Simulation summary

Calculations on a neutral Au-on-Ag antisite in Au3Ag2In (space group Pmmn) (24-atom cell, chemical potentials of the pure elements) with HSE (remark: doubtful: it includes the strain energy of another functional's geometry) yield a formation energy of -0.06 eV. Calculations on a neutral Ge monovacancy in Y2Zn6Ge3 (space group P31m) (33-atom cell, chemical potentials of the pure elements) with GGA-PBEsol yield a formation energy of 1.46 eV. With HSE, we obtain for a neutral W monovacancy in WMoSiGe3 (space group Cm) (36-atom cell, chemical potentials of the pure elements) (remark: doubtful: it includes the strain energy of another functional's geometry) a formation energy of 2.24 eV. Calculations on a neutral Ge vacancy (site 7 of 13) in Sn3Ge13 (space group Cm) (48-atom cell, Sn-rich) with HSE (remark: doubtful: it includes the strain energy of another functional's geometry) yield a formation energy of 2.60 eV. Calculations on a neutral Ir vacancy in MgIr2O6 (space group P42/mnm) (36-atom cell, from the pure elements) with optB86b-vdW (remark: doubtful: it includes the strain energy of another functional's geometry) yield a formation energy of 5.79 eV. Calculations on the neutral C interstitial in TiNi2Si2 (space group I4/mmm) (25-atom cell, chemical potentials of the pure elements) with SevenNet-l3i5 (machine-learned potential) yield a formation energy of 1.85 eV. Calculations on a neutral La monovacancy in La3CoAl3Sn2 (space group P31m) (27-atom cell, chemical potentials of the pure elements) with r²SCAN yield a formation energy of 3.42 eV. With HSE, we obtain for a neutral vanadium monovacancy (site 4 of 5) in V11Ir (space group C2/m) (in the vanadium-rich limit, using a cell of 24 atoms) (remark: doubtful: it includes the strain energy of another functional's geometry) a formation energy of 3.57 eV. Calculations on a neutral O monovacancy (site 3 of 3) in Sr2Zn3O5 (space group Immm) (50-atom cell, chemical potentials of the pure elements) with r²SCAN yield a formation energy of 4.34 eV. With HSE, we obtain for a neutral Se vacancy in K2PdSe2 (space group Immm) (35-atom cell, from the pure elements) a formation energy of 2.67 eV. Calculations on a neutral Co-on-Pd antisite in Zr4CoPd (space group P4/mcc) (24-atom cell, chemical potentials of the pure elements) with r²SCAN yield a formation energy of 1.24 eV. Calculations on a neutral Se monovacancy (next to 2 Cd, 1 Hg and 1 Zn) in CdHgZn2Se4 (space group Pm) (32-atom cell, chemical potentials of the pure elements) with GGA-PBEsol yield a formation energy of 1.44 eV.